Calculated properties

With RPBE ΔSCF on r2SCAN+rVV10 geometries, we obtain for a C atom (in C10H14CuO4; bonded to O and 2 C, and to 2 Mo of the surface) of the adsorbed product of the step Cu(acac)2 → Cu(acac)* + acac* on pristine Mo(110) (surface coverage 0.89 nm⁻²) (remark: its lab check passed, but had no case like this; the product may have lower forms) a C 1s core-level binding energy (CLBE, Fermi-level reference, aligned to one measured peak) of 285.53 eV.
With r2SCAN+rVV10, we obtain for MoCl5 adsorbed on a full inhibitor layer of (dimethylamino)trimethylsilane (bound by SiMe3(NMe2) → SiC3H9* + C2H6N*; 0.8 per nm²) on HfO2 (amorphous, bare surface) (1.19 nm² supercell) (remark: one patch of a glass that a learned potential made) a nearest-neighbor distance from the molecule's Cl to surface Hf of 2.51 Å, a nearest-neighbor distance from the molecule's Mo to surface O of 1.76 Å, a z(Mo, precursor) − z(top heavy atom, undisturbed layer) of -1.3 Å and a net QTAIM (Bader) charge of the adsorbed species of -0.50 e.
Calculations on Si-terminated IrSi(011) slab (axes b < a < c) carrying adsorbed SiHF3 with optB88-vdW//rev-vdW-DF2 (remark: the same calculation in rev-vdW-DF2 missed its lab check on binding energies) yield a harmonic ΔG_ads at 200 °C, 10 Pa of 0.79 eV, a harmonic ΔG_ads at 300 °C, 10 Pa of 1.00 eV and a harmonic ΔG_ads at 400 °C, 10 Pa of 1.21 eV.
With LAK on r2SCAN geometries, we obtain for a Ga atom (bonded to 4 O; 3.36 Å from the defect) at an O vacancy holding two H (charge +2; as one H on metal and a hydroxyl; the missing O was bonded to 2 Ga and 1 Zn; nearest metals Ga at 1.8 Å, Zn at 2.0 Å, Ga at 2.7 Å, Zn at 3.1 Å and Zn at 3.6 Å) in amorphous InGaZnO4 with a low mass density of 5.24 g cm⁻³ (remark: such values missed their lab check; a learned potential made the glass; the sign means little, as η is near 1) a ⁷¹Ga C_Q of 18.4 MHz.
Calculations on the etch step (*O)SiF3 + H2(g) → *OH + SiHF3(g) (H2 breaking the last Si-O back bond; once the site has reacted with 2 HF) on amorphous SiO2 with 4.1 OH per nm² (at the Si that starts bonded to F at 1.56, F at 1.57, F at 1.57 and O at 1.60 Å, whose 1.60 Å bond breaks, 1.45 nm² cell) with HSE06-D3(BJ)//r2SCAN+rVV10 (remark: r2SCAN+rVV10 missed its lab check on barriers; one patch of a glass that a learned potential made; one site of one small amorphous model; the surface is metastable, as it has a lower form) yield an E_act (adsorbed reactants → TS) of 2.39 eV, a transition-state energy relative to the separated reactants of 2.29 eV and an E(TS) − E(adsorbed products) of 1.52 eV.
Calculations on gaseous SnF3(NH2)⁻ (doublet, anion of: amidotrifluorotin) with ωB97X-D3(BJ) yield a zero-point energy correction of 0.818 eV, a min. harmonic vib. freq. of 91 cm⁻¹ and a highest ν_harm of 3643 cm⁻¹.
With r2SCAN+rVV10, we obtain for a slab model of the orthorhombic Pca21 ZrO2 (111) surface (free-standing, 5 cation layers) (polar axis ∥ c, biaxial strain ε = +3%, 1 × (OH⁻ on the +P face, H⁺ on the −P face) added per 49 Å² surface cell) (remark: not checked against measurements) a mean bond distance to the cations for 2-coordinate OH on the positively polarised face of 2.23 Å and an average Bader charge of OH coordinated to 2 cations on the positively polarized surface of -0.69 e.
Calculations on an O atom (bonded to 3 In; to 4 In without the defect; 2.72 Å from the defect) at interstitial H (charge +1; as a hydroxyl; nearest metals Zn at 2.5 Å, In at 2.7 Å, Zn at 2.7 Å, In at 2.8 Å and Zn at 2.8 Å) in In-Ga-Zn oxide (amorphous, 3:1:1 metal atomic ratio) with r2SCAN (remark: such values missed their lab check; a learned potential made the glass) yield a C_Q(¹⁷O) of 4.32 MHz and an EFG tensor asymmetry of 0.67.
Calculations on single Ir atom on free-standing monolayer 1H-MoSe2 with a single Mo vacancy (at its most stable site) with r2SCAN+rVV10 yield an atom-to-midplane distance of the sheet of 0.00 Å, a net atomic charge of Ir from Bader analysis of 0.08 e, a Hirshfeld magnetic moment of Ir of 0.17 μ_B, a total spin moment M_tot of 1 μ_B, a d_min(Ir–Se) of 2.45 Å and a d_min(Ir–Mo) of 3.04 Å.
Calculations on the gas-phase electron-impact dissociative ionization e + Si(SiH3)Cl → SiCl⁺ + SiH3 + 2e with PBE0-D3(BJ)//ωB97X-D3(BJ) (remark: not checked against measurements) yield a thermochemical onset at 0 K of 9.82 eV.
Calculations on CH2CC on Ni/Si-terminated NiSi(111) with r2SCAN+rVV10//rev-vdW-DF2 (remark: the same calculation in rev-vdW-DF2 missed its lab check) yield an E_f (vs. CH4(g), H2(g)) of 3.98 eV.
With r2SCAN-D4/SMD//B3LYP-D4, we obtain for the aqueous cleavage of the Ge-O bond of GeCl3-OGeH3 (a cluster model of GeO2) by F⁻ (3 further explicit waters, etchant at 1 mol/L, associative path) (remark: this method missed its lab check) a G_rel of the reactant complex (RC) at 25 °C, with the infinitely separated reactants set to zero of 39.5 kJ/mol, a Gibbs energy change from the separated reactants to the first intermediate (adduct) at 25 °C of -10.8 kJ/mol, a ΔG‡(TS2) with respect to the separated reactants for Ge–O bond formation at 25 °C of 3.8 kJ/mol, a second-intermediate free energy referenced to the free reactants (adduct, 25 °C) of -13.5 kJ/mol, a ΔG(TS3, 3 H transfers) vs. separated reactants at 25 °C of -3.7 kJ/mol and a free energy of adduct intermediate IM3 with respect to the isolated reactants at 25 °C of -15.9 kJ/mol.
Calculations on WCl5 on a hydroxylated hexagonal La2O3(0001) slab with 10.0 surface OH per nm² (non-dissociative adsorption, θ = 0.83 nm⁻²) with r2SCAN+rVV10 (remark: one of several forms of this termination; the surface is metastable, as it has a lower form; a bond of the surface opens) yield a deformation energy of the substrate of 2.65 eV, a molecular deformation energy on adsorption of 1.68 eV, an interaction term of the adsorption energy, with adsorbate and surface in their deformed geometries of -8.97 eV, a nonlocal dispersion contribution to the adsorption energy of -0.57 eV, a change in vibrational zero-point energy (ZPE) due to adsorption of 0.02 eV and a highest harmonic wavenumber of the adsorbate of 367 cm⁻¹.
With B2GP-PLYP-D3(BJ)//ωB97X-D3(BJ), we obtain for the gas-phase ion-pair formation e⁻ + SiH3(dmp) → SiH3⁻ + dmp⁺ (rearranged) + e⁻ (dmp: 3-dimethylaminopropyl) (remark: not checked against measurements) a thermochemical onset at 0 K of 7.26 eV.
With transition-state theory on r2SCAN-D4//PBE0-D3(BJ) with Lindemann falloff, we obtain for the gas-phase reaction Ir(hfac)(CO)2 → Ir(CF3)(CO)2 + CF3C(O)CHCO (hfac: hexafluoroacetylacetonate) (remark: the same calculation in ωB97M-V missed its lab check on main-group rates; the saddle lies below the separated products; a bond opens before this saddle, over an unknown barrier) a decadic logarithm of the maximum rate coefficient in s⁻¹ at 300 °C in 100 Pa of N2 of -7.7.
With harmonic transition-state theory on optB88-vdW//rev-vdW-DF2, we obtain for the ring-opening step cyclo[CCHCHCHCH]* -> CHCHCHCHC* on the Ru(10-15) surface (remark: the same calculation in rev-vdW-DF2 missed its lab check on barriers) a lg(k_fwd/s⁻¹) at 200 °C of 4.8, a lg(k_fwd/s⁻¹) at 300 °C of 6.2, a lg(k_fwd/s⁻¹) at 400 °C of 7.2 and a base-10 logarithm of the reverse reaction rate constant in s⁻¹ at 300 °C of 5.0.
Calculations on polar orthorhombic (Pca21) ZrO2 with Ga on 6.25% of the cation sites and Ta on 6.25% of the cation sites (stress-free, one quasi-random Zr28Ga2Ta2O64 cell, uniform polarization reversal with oxygen crossing the cation planes, through Pbcm) with HSE06 on r2SCAN+rVV10 geometries (remark: not checked against measurements) yield a barrier height for polarization switching of 158.7 meV per formula unit.
With rev-vdW-DF2, we obtain for dissociation of adsorbed Pt(CH3) into adsorbed Pt(CH2) and an adsorbed H atom on Si-terminated PtSi(011) (axes b < a < c) (remark: this method puts whole depositions too far uphill) a ΔE of reaction with adsorbates at infinite separation of 0.05 eV.
With LDA on r2SCAN geometries, we obtain for 1/3[-12-10](10-10) slip in hexagonal InN (indium(III) nitride) in #186 (cut through the narrow interlayer gap, 1.02 Å wide) (remark: not checked against measurements) a γ_usf with in-plane atomic positions held fixed and relaxation along the plane normal of 2390 mJ/m².
Calculations on an O atom (in C8H10O2Ru; bonded to C, and to Ru of the surface; one of 2 alike) of reacted tricarbonyl(2,3-dimethylbutadiene)ruthenium (split into C8H10O2Ru (on Al and Ru) and CO (on Ru)) on clean RuAl(110) (surface coverage 1.00 nm⁻²) with r2SCAN ΔSCF on r2SCAN+rVV10 geometries (remark: not checked against measurements; other products may be lower) yield a ΔE_B(O 1s) with Φ of the adsorbate-free surface added, referenced to the O site bonded to C in gaseous Ru(2,3-dimethylbutadiene)(CO)3 of -3.72 eV, an initial-state part of the O 1s shift (relative to O bonded to C in gaseous Ru(dmbd)(CO)3, after adding the adsorbate-free surface's work function) of -0.67 eV and a final-state (screening) part of the O 1s shift (relative to O bonded to C in gaseous Ru(dmbd)(CO)3, after adding the adsorbate-free surface's work function) of -3.05 eV.
With r2SCAN + a Boltzmann size-effect model, we obtain for ThCr2Si2-type ScCo2Si2 (single-crystalline, (110) top surface, in-plane current with I ⟂ [1-10], specularity parameter p = 0 at all surfaces) (remark: not checked against measurements; its bulk resistivity comes from a calculation that missed its lab check) a resistivity of a 5 nm wide square wire at 295 K of 25.0 μΩ cm, a resistivity of a 10 nm wide square wire at 295 K of 16.8 μΩ cm and a resistivity of a 20 nm wide square wire at 295 K of 12.8 μΩ cm.
Calculations on beta′-AgZn with r2SCAN (remark: not checked against measurements) yield a S_F,open/S_F,total of 86 % and a fraction of the total Fermi surface area in closed hole pockets of 14 %.
With r2SCAN, we obtain for a Ga atom (bonded to 4 O; 3.24 Å from the defect) at interstitial H (charge +1; as a hydroxyl; nearest metals Zn at 2.5 Å, In at 2.6 Å, In at 2.9 Å, In at 3.1 Å and Ga at 3.2 Å) in In-Ga-Zn oxide (amorphous, 4:2:3 metal atomic ratio) (remark: not checked against measurements; a learned potential made the glass; without the cell's charged background, about 0.2 eV higher per unit of positive charge; with the core hole its sign may differ) a Ga 1s XPS binding energy shift (initial-state approximation) referenced to the mean of all Ga sites in the defect-free film of 0.21 eV and a Ga 1s BE shift (initial state only, same atom, defective minus pristine) of 0.11 eV.
With r2SCAN+rVV10, we obtain for an unsupported 12-cation-layer Hf0.5Zr0.5O2 (011) slab cleaved from the monoclinic P21/c phase (Hf and Zr ordered on alternating planes, unpassivated) (remark: this method missed its lab check) an expansion (+) or contraction (−) of the 1–2 cation layer spacing relative to bulk (numbering starts at the outermost layer, both faces averaged) of -17.4 %, an expansion (+) or contraction (−) of the 2–3 cation layer spacing relative to bulk (numbering starts at the outermost layer, both faces averaged) of 6.0 %, an expansion (+) or contraction (−) of the 3–4 cation layer spacing relative to bulk (numbering starts at the outermost layer, both faces averaged) of -2.8 %, an expansion (+) or contraction (−) of the 4–5 cation layer spacing relative to bulk (numbering starts at the outermost layer, both faces averaged) of 0.9 %, an expansion (+) or contraction (−) of the 5–6 cation layer spacing relative to bulk (numbering starts at the outermost layer, both faces averaged) of -0.6 % and an expansion (+) or contraction (−) of the 6–7 cation layer spacing relative to bulk (numbering starts at the outermost layer, both faces averaged) of 0.3 %.
With PBEsol, we obtain for substitutional Ir on the Al sublattice paired with a single Al vacancy in cubic IrAl in #221 (remark: the same calculation in r2SCAN missed its lab check on diffusion in compounds) a diffusion barrier of 1.76 eV.
Calculations on the reaction IrCl2* + CO(g) → IrCl2(CO)* at the added Ir atom (originally bonded to 3 Ir) on Ir(111) (one adatom) (1.59 nm² surface cell) with r2SCAN+rVV10 (remark: not checked against measurements; a state may be metastable) yield a reaction energy ΔE for taking up the ligand of -2.33 eV.
With RPBE//rev-vdW-DF2, we obtain for the reaction Al(N(CH3)2)Cl* → AlCl* + N(CH3)2* on Al/Sc-terminated Al3Sc(111) an E_TS − E_IS, with the adsorbed reactant as initial state of 0.58 eV.
With r2SCAN+rVV10, we obtain for V_O defect in the interface region of a-Al2O3 on a-In3GaZn2O8 (2.1 Å into the amorphous Al2O3 from interface 2, total charge 0, reaction: the O vacancy + H2 → 2 H on its cations) (remark: one path at one site in one model; may include a change elsewhere in the stack; not checked against measurements) a relative energy of the final state (zero: separated neutral site and H2 gas molecule) of -0.58 eV.
Calculations on substitutional N in Ge (germanium) (total magnetic moment 0 μB for q = +1 and 1 μB for q = 0) with r2SCAN (remark: such barriers missed their lab check, and real ones can be far lower) yield an E_b (Marcus), electron capture, q = +1 of 1.27 eV, a ΔE_b for hole capture, q = 0 (classical, from potential energy curves along the configuration coordinate) of 0.01 eV and a Marcus barrier height for hole trapping at the defect with charge 0 of 0.01 eV.
Calculations on gaseous InCl3(CO) (name: carbonyltrichloroindium) with ωB97M-V//ωB97X-D3(BJ) yield a Cl 3p weight in the hole orbital created by vertical ionization of 99 % and a r_rms of the orbital vacated on vertical ionisation of 1.8 Å.
With optB88-vdW//r2SCAN+rVV10, we obtain for the reaction Hf(NMe2)4 → Hf(NMe2)3* + NMe2* (Hf(NMe2)4 = tetrakis(dimethylamido)hafnium) at a full inhibitor layer of trichloro(propyl)silane (bound by Si(nPr)Cl3 → SiC3H7* + 3 Cl*; 1.3 per nm²) on bare W(110) surface (1.48 nm² supercell) (remark: not checked against measurements; the inhibitors move aside, over an unknown barrier) a reaction energy from the separated reactants to the adsorbed products of -2.04 eV.
With ωB97M-V//ωB97X-D3(BJ), we obtain for the gas-phase ion-pair formation e⁻ + AlCl3(thf) → AlCl3⁻ + THF⁺ + e⁻ (thf: tetrahydrofuran) (remark: not checked against measurements) a thermochemical onset at 0 K of 9.59 eV.